Compound & System & Method & Remark & Average cation Bader charge in cation layer 1 [e] & Average cation Bader charge in cation layer 2 [e] & Average cation Bader charge in cation layer 3 [e] & Average cation Bader charge in cation layer 4 [e] & Average cation Bader charge in cation layer 5 [e] & Average cation Bader charge in cation layer 6 [e] \\
\hline
short-circuited Mo(110)/Hf$_{0.5}$Zr$_{0.5}$O$_{2}$(001)/Mo(110) capacitor with a polar Pca2_1 film & 8 cation planes thick, ordered alloy, bcc Mo strained to fit the film, abrupt single-domain model, polarization counted from cubic fluorite, with Sr in place of all the outermost cations and 1 O removed for each outermost cation at its top interface, polarized toward the top interface, planes counted from the interface that the polarization points away from & r2SCAN+rVV10 & not checked against measurements; the film became distorted at an interface & 2.47 & 2.67 & 2.67 & 2.67 & 2.67 & 2.67 \\
short-circuited W(110)/HfO$_{2}$(001)/W(110) capacitor with a polar Pca2_1 film & 8 cation planes thick, bcc W strained to fit the film, abrupt single-domain model, polarization counted from cubic fluorite, with 1/2 H added for each outermost cation at its top interface, polarized away from the top interface, planes counted from the interface that the polarization points away from & r2SCAN+rVV10 & not checked against measurements & 2.50 & 2.65 & 2.65 & 2.65 & 2.66 & 2.66 \\
short-circuited Pt(111)/wurtzite Al$_{0.67}$Sc$_{0.33}$N(0001)/Pt(111) capacitor & 8 cation planes thick, ordered alloy with zigzag chains of the rarer cation, fcc Pt strained to fit the film, abrupt single-domain model, with 1 N removed and 1 O added for each outermost cation at its top interface, polarized away from the top interface, planes counted from the interface that the polarization points away from & r2SCAN+rVV10 & not checked against measurements & 2.29 & 2.23 & 2.22 & 2.23 & 2.23 & 2.23 \\